Ag3Ge5P6 in I-43m / r2SCAN+rVV10 / incompressibility: 77 GPa
rhombohedral potassium thallium scandium telluride (KTlSc₄Te₈) in #160 / DFT-PBEsol / incompressibility: 25 GPa
GeSi2N4 in Cc / Boltzmann equation in the hybrid HSE06 / coherence fraction κ_C/κ_L at 300 K (HSE06, BTE): 0.00 % / max/min LTC anisotropy at 300 K (DFT-HSE06 + BTE): 1.27 / smallest principal value of the lattice thermal conductivity tensor at 300 K (HSE06): 74.5 W/mK / HSE06-BTE average phonon linewidth normalized by frequency at 300 K: 0.20 % / average κ_L at 300 K (HSE06, BTE): 82.44 W/mK
CaMg2Pd in Cmcm / DFT-r2SCAN / E_form: -0.5 eV/atom
monoclinic Cs₂Hf₃O₈ in #12 / DFT-HSE06 / calculated E_g (direct): 3.09 eV / density ρ: 6.45 g/cc / formation energy with respect to competing phases: 30 meV per atom
cubic platinum tin sulfide (Pt₃SnS) in #221 / DFT-r2SCAN / net magnetization: 0.0 μB/atom
hexagonal Mg₇Ga₃ intermetallic in #186 / DFT-r2SCAN / energy width of the hyperbolic regime: 0.00 eV / C*_ab: 0.0 / lightness L*: 90 / redness (a*): 0.00 / CIELAB b*: 0.0 / lowest of the three principal plasma energies: 4.75 eV
rhombohedral nickel palladium oxide (Ni₅Pd₃O₁₂) in #146, start: r²SCAN / G0W0 from r2SCAN / E_g (G0W0/r2SCAN): 1.56 eV / smallest same-spin direct gap from G0W0 on top of r²SCAN: 1.65 eV / energy separation between spin-up and spin-down conduction band edges from one-shot GW on r2SCAN: 0.11 eV / valence band edge spin splitting (G0W0 on r2SCAN): 0.05 eV
rhombohedral magnesium hafnium nitride (Mg₂Hf₃N₅) in #166 / DFT-r2SCAN / r2SCAN resistivity of a square wire of width 8 nm at 300 K: 85.7 μΩ-cm
Cu4SiAsSe4 in I-4 / DFT-r2SCAN / net magnetization: 0.0 μB/atom
tetragonal CdNdPO in #129 / DFT-r2SCAN / shear modulus μ: 36 GPa / modulus of elasticity: 94 GPa
Pd2AgHg in I4/mmm / DFT-r2SCAN / cell volume per atom: 17 Å³/atom
Au5Si3 in C2 / DFT-r2SCAN / density ρ: 11.83 g/cc / atomisation energy per atom: 3.82 eV/atom / DOS(E_F): 0.27 per eV per atom
monoclinic radium cerium nitride (RaCeN₂) in #8, wavelength: 850, thickness: 1500, diameter: 20, bias: 2, gap: HSE06, bands: hse06 / HSE06, with r2SCAN's spin-orbit correction / calculated photodiode E_g: 1.07 eV
tetragonal copper cadmium oxide (Cu₂CdO₄) in #88 / DFT-HSE06 / calculated E_g: 1.8 eV
CaGa2AlON3 in R3m / DFT-r2SCAN / cell volume per atom: 12 Å³/atom